Simulation summary

At the HSEsol level, MgPd2Ag3 (P6/mmm, hexagonal) shows a mean atomic volume of 18.2 Å³/atom.